DFT results

With rev-vdW-DF2 with HSE06 band edges, we obtain for Er on Cd's site in zinc-blende CdS (F-43m) (with the pure elements as reservoirs) (remark: the guest's 4f shell is frozen; not checked against measurements) an E_form (EF at midgap) of -3.09 eV and a favored charge state for the Fermi level at the gap center of 1 e.
With r²SCAN with HSE06 band edges, we obtain for Al on Zr's site in HfZrO4 (P-1) (an ordered alloy, with the pure elements as reservoirs) (remark: not checked against measurements) an E_form (EF at midgap) of 3.60 eV and a favored charge state for the Fermi level at the gap center of -1 e.
Calculations on As on Al's site in YAl3N4 (Cm) (an ordered alloy, on the 2a site with 4 N neighbours at a mean 1.96 Å, with the pure elements as reservoirs) with r²SCAN with HSE06 band edges (remark: not checked against measurements) yield an E_form (EF at midgap) of 4.18 eV and a favored charge state for the Fermi level at the gap center of 2 e.
With HSE06, we obtain for a H dopant on an O site in beta-gallium oxide (C2/m) (at the 4i position with 3 Ga nearest neighbours, average bond length 1.87 Å, with elemental reservoirs) (remark: not checked against measurements) an E_form (EF at midgap) of 2.96 eV, a favored charge state for the Fermi level at the gap center of 1 e and a formation energy at the VBM for charge state +1 of 0.85 eV.